Bi2O2S (Pnnm), at 6 GPa by DFT-HSE06 => calculated E_gap 1.54 eV
CO2 (P42/mnm) by SCAN => calculated E_gap 7.12 eV
Os2Au5Si (osmium gold silicide) (Pbam, #55), at the lattice parameters of Fe2Au5Si by DFT-HSE06 => calculated E_gap 0.00 eV
C32H16O6 (P2_1/c, #14), 3 GPa by M06-SX => calculated E_gap 1.66 eV
C3H7AsO2 (P-1, #2) by vdW-DF2 => calculated E_gap 4.23 eV
Be4FeSi (beryllium iron silicide) (F-43m, #216) by DFT-HSE06 => calculated E_gap 1.23 eV
Nb-Os compound Nb2Os (P-3m1, #164), at the lattice parameters of V2Os by DFT-r2SCAN => calculated E_gap 0.00 eV
PbHgSe2 (P3m1) by LC-ωPBE => calculated E_gap 5.12 eV
Pb3CdTe4 (lead cadmium telluride) (R-3m, #166) by DFT-HSE06 => calculated E_gap 0.78 eV
Ni2PtAl3 (P3m1) by DFT (LDA) => calculated E_gap 0.00 eV
Cr2FeN (P63/mmc) by DFT-HSE06 => calculated E_gap 0.00 eV
C2N2O (Cmce) by r²SCAN+rVV10 => calculated E_gap 5.25 eV
Pb4Cd2O4BrCl3 (P1, #1), -0.75% equibiaxial strain in (010) by DFT-HSE06 => calculated E_gap 3.29 eV
NaC9H7O7 (P-1, #2) by DD-r²SCANH => calculated E_gap 6.16 eV
Ta2NbSbO10 (Pm), +3% biaxial strain in the (010) plane by PBE0@PBE => calculated E_gap 4.03 eV
Y-Ti-Cu compound Y2TiCu6 (P6/mmm, #191) by DFT-r2SCAN => calculated E_gap 0.00 eV
W-Ti compound W2Ti (Cmcm, #63), at the lattice parameters of W2Mo by DFT-HSE06 => calculated E_gap 0.00 eV
CoPd (Pmma), -1.5% biaxial strain in the (001) plane by PBEsol+DMFT => calculated E_gap 0.00 eV [experimental value: unstrained Pd0.5Co0.5 (alloy): band gap = 0 eV (metallic, no gap)]
CBr3F3Ge (C2/m, #12), 2 GPa by ωB97X => calculated E_gap 9.61 eV
InF3 (R-3c), +0.75% biaxial strain in the (0001) plane by DFT-PBEsol => calculated E_gap 4.12 eV [experimental value: unstrained InF3 (R-3c): band gap = 8.2 eV]
C10H5ClS3 (P-1) by DFT (LDA) => calculated E_gap 0.83 eV
MgZn7S5Se3 (P3m1) by DFT-PBEsol => calculated E_gap 1.47 eV
NbPt4S6Se4 (P3m1) by GFN1-xTB (tight binding) => calculated E_gap 0.00 eV
potassium metatantalate (Cmmm, #65) by DFT-PBEsol => calculated E_gap 2.19 eV [experimental value: KTaO3 (perovskite, cubic, Pm-3m): band gap = 3.62 eV (286 K, second of two analyses, Faraday effect)]
niobium(II) sulfide (P-6m2, #187), uniaxial strain ∥ [1-100]: +1.5%, transverse dimensions constant by DFT-PBEsol => calculated E_gap 0.00 eV
Zr2B3 (zirconium boride) (Cmcm, #63), +2% strain applied along the [001] axis by HISS => calculated E_gap 0.00 eV
Pb4Cu4TeSSe4 (P-1, #2), at the lattice parameters of Ba4Cu4TeSSe4 by DFT-r2SCAN (remark: doubtful: the gap is so narrow that the bands may be crossed or inverted) => calculated E_gap 0.08 eV
TmAuGe (P63mc) by DFT-HSE06 => calculated E_gap 0.00 eV
In3Al3Se2Te4 (Cm), +0.5% biaxial strain in the (001) plane by rev-vdW-DF2 => calculated E_gap 0.98 eV
Co6BSiGe (P-6, #174), nonmagnetic calculation by WC => calculated E_gap 0.00 eV
Ti3VC2P2 (P-3m1), +3.6% uniaxial strain along [0001], other dimensions held by r²SCAN+D3(BJ) => calculated E_gap 0.00 eV
normal spinel magnesium orthostannate (Fd-3m, #227) by PBE0 => calculated E_gap 4.43 eV